formula, case, functional, remark, result
bare Ru(0001) surface, "reaction CoCp(CO)2 → C7H4CoO2* + H* (by C-H scission; CoCp(CO)2 = dicarbonyl(cyclopentadienyl)cobalt), 1.01 nm² cell", rev-vdW-DF2//r2SCAN+rVV10, not checked against measurements, "final-state energy with products adsorbed, relative to reactants at infinite separation -3.26 eV"
dissociation step MoO(NH)(ad) → MoO(ad) + NH(ad) on β-Mo2N(001) with mixed Mo/N termination, -, RPBE//rev-vdW-DF2, this method puts whole depositions too far uphill, ΔE of reaction with adsorbates at infinite separation 1.09 eV
otherwise clean 2×1-reconstructed Ge(001) under an in-plane strain of −1.5%, "reaction BH2* → BH* + H* (decomposition of an adsorbed fragment; the group's H moves to a surface Ge atom that is three or more bonds from its site, and its B atom bonds to a surface Ge atom that is two bonds from its site) at the two atoms of one dimer (Ge-BH2 and Ge-H), 2.48 nm² cell", HSE06-D3(BJ)//r2SCAN+rVV10, "not checked against measurements; a state with two lone dangling bonds may have a lower, spin-polarized form; the surface rearranged as it relaxed", E_rxn 0.70 eV
the reaction cyclo[C(CH2CH3)(SiI2)CHCHCHCH]* → (EtCp)* + SiI2* on Ni/Si-terminated NiSi(111), -, optB88-vdW//rev-vdW-DF2, not checked against measurements; the surface itself rearranges; a bond is so stretched that an adsorbate may be little more than its pieces, ΔE of reaction with adsorbates at infinite separation -0.58 eV
the reaction Ti(NH3)I4* → TiI4* + NH3* on N/Ti-terminated TiN(100), -, r2SCAN+rVV10//rev-vdW-DF2, "this method puts whole depositions too far uphill; an adsorbed state has a lower form, perhaps behind a barrier", ΔE of reaction with adsorbates at infinite separation 1.90 eV
surface product of Mo(NMe2)4 + O-H* → O-Mo(NMe2)3* + NHMe2 on a-SiO2 with 4.1 OH sites per square nanometer, "reaction Mo(NMe2)3* + H2 → MoH(NMe2)2* + HNMe2, 1.45 nm² cell", HSE06-D3(BJ)//r2SCAN+rVV10, not checked against measurements; one patch of a glass that a learned potential made; the slab has a lower form, "final-state energy with products adsorbed, relative to reactants at infinite separation 0.21 eV"
otherwise H-covered diamond(111), "reaction CH3* → CH2* + H* (decomposition of an adsorbed fragment; the group's H moves to a surface C atom that is two bonds from its site) at two neighbouring top atoms (C-CH3 and bare C), 0.88 nm² cell", r2SCAN+rVV10, not checked against measurements, reaction energy 0.04 eV
bare Mo(110) surface, "reaction MoO2Cl2 → MoOCl2* + O* at a full inhibitor layer of N,N-dimethylaniline (bound by PhNMe2 → C8H10N* + ½ H2; 2.0 per nm²), 1.54 nm² cell", r2SCAN+rVV10, not checked against measurements, "final-state energy with products adsorbed, relative to reactants at infinite separation -2.67 eV"
"bare Si(100), with buckled dimers (p(2×2))", "reaction SiH4 → SiH3* + H*, 1.18 nm² cell", rev-vdW-DF2//r2SCAN+rVV10, not checked against measurements, "final-state energy with products adsorbed, relative to reactants at infinite separation -1.99 eV"
amorphous HfO2 with 6.7 OH/nm², "reaction O-[C6H11]* + Hf(NMe2)4 → O-Hf(NMe2)3* + [C6H11]NMe2 (Hf(NMe2)4 = tetrakis(dimethylamido)hafnium) at a full inhibitor layer of 3-hexyne (bound by hexyne + H* → C6H11*; 2.5 per nm²), less one molecule per cell,, 1.19 nm² cell", HSE06-D3(BJ)//r2SCAN+rVV10, not checked against measurements; one patch of a glass that a learned potential made; the separated products may be too high, "overall reaction energy, separated reactants to separated products -1.07 eV"
*AlH(CH3)Cl → *AlH(CH3) + *Cl on theta-CuAl2(001) (Al-terminated), -, RPBE//rev-vdW-DF2, this method puts whole depositions too far uphill, ΔE of reaction with adsorbates at infinite separation 0.02 eV
non-crystalline Si3N4 with 4.3 surface NH2 and 4.3 surface NH per square nanometer, "reaction Mo(MeCp)(CO)2(NO) → Mo(MeCp)(CO)(NO)* + CO (Mo(MeCp)(CO)2(NO) = dicarbonyl(methylcyclopentadienyl)(nitrosyl)molybdenum), 1.16 nm² cell", HSE06-D3(BJ)//r2SCAN+rVV10, not checked against measurements; its edge-sharing tetrahedra may be unusually reactive; one patch of a glass that a learned potential made; the slab has a lower form, "final-state energy with products adsorbed, relative to reactants at infinite separation -0.21 eV; overall reaction energy, separated reactants to separated products -0.01 eV; energy required to desorb the gaseous product 0.20 eV"
the reaction Al(CH3)ClF* → Al(CH3)Cl* + F* on Al-terminated γ-TiAl(110), -, rev-vdW-DF2, this method puts whole depositions too far uphill, ΔE of reaction with adsorbates at infinite separation 0.39 eV
amorphous Al2O3 with 7.2 OH/nm², "reaction O-H* + SiCl4 → O-SiCl3* + HCl, 1.11 nm² cell", ωB97M-V//r2SCAN+rVV10, not checked against measurements; one patch of a glass that a learned potential made; other bonds change too; the slab has a lower form, "final-state energy with products adsorbed, relative to reactants at infinite separation -1.60 eV; overall reaction energy, separated reactants to separated products -1.18 eV; energy required to desorb the gaseous product 0.42 eV"
elementary step TaNI2* → TaNI* + I* on the N-terminated (10-11) surface of ε-phase TaN, -, rev-vdW-DF2, this method puts whole depositions too far uphill, ΔE of reaction with adsorbates at infinite separation -0.14 eV
bare Cu(111) surface, "reaction Ru(EtCp)2 → C14H17Ru* + H* (by C-H scission; Ru(EtCp)2 = bis(ethylcyclopentadienyl)ruthenium) at a full inhibitor layer of pyrrole (bound by pyrrole → C4H4N* + ½ H2; 4.0 per nm²), 1.48 nm² cell", r2SCAN+rVV10, "not checked against measurements; a product has no bond to the surface, and might desorb", "final-state energy with products adsorbed, relative to reactants at infinite separation 0.18 eV"
bare W(110), "reaction Hf(NO3)4 → HfN4O12* (with its ring open) at a full inhibitor layer of acetylacetone (enol) (bound by Hacac → C5H7O2* + ½ H2; 2.7 per nm²), less one molecule per cell,, 1.48 nm² cell", r2SCAN+rVV10, not checked against measurements; its electronic state is in doubt; other bonds change too, "final-state energy with products adsorbed, relative to reactants at infinite separation -17.97 eV"
CH3CH* dissociation to CH2CH* + H* at the (111) surface of iridium, -, r2SCAN+rVV10//rev-vdW-DF2, not checked against measurements, ΔE of reaction with adsorbates at infinite separation -0.38 eV
the reaction SiI* → I* + Si* on Si/Ti-terminated C54-TiSi2(131) (axes a < b < c), -, optB88-vdW//rev-vdW-DF2, not checked against measurements; the surface itself rearranges, ΔE of reaction with adsorbates at infinite separation -1.17 eV
CH3C(CH3)C(CH3)CH3(ads) → CH3C(CH2)C(CH3)CH3(ads) + H(ads) on Al-terminated RuAl(100), -, rev-vdW-DF2, not checked against measurements, ΔE of reaction with adsorbates at infinite separation -0.35 eV
the reaction Co(CH2CHCH2)* → Co(CH2CHCH)* + H* on Co(0001), -, RPBE//rev-vdW-DF2, this method puts whole depositions too far uphill, ΔE of reaction with adsorbates at infinite separation 0.14 eV
bare Rh(111), "reaction F* + H* → HF (ligand's removal by adsorbed hydrogen; following HF → F* + H*), 0.99 nm² cell", r2SCAN+rVV10, not checked against measurements; r2SCAN+rVV10's magnetism here may be an artefact, "overall reaction energy, products separated 0.68 eV; reaction energy with products still adsorbed 0.40 eV; energy of desorption of the gaseous product 0.28 eV"
the reaction CH3OH* → CH3O* + H* on Si-terminated tetragonal WSi2(112), -, r2SCAN+rVV10//rev-vdW-DF2, not checked against measurements, ΔE of reaction with adsorbates at infinite separation -1.50 eV
SiHCl3* → SiCl3* + H* on the Si-terminated (10-11) surface of hexagonal MoSi2, -, optB88-vdW//rev-vdW-DF2, not checked against measurements, ΔE of reaction with adsorbates at infinite separation -0.62 eV
the reaction COH* → CO* + H* on Si-terminated Mo5Si3(110), -, optB88-vdW//rev-vdW-DF2, not checked against measurements, ΔE of reaction with adsorbates at infinite separation -0.86 eV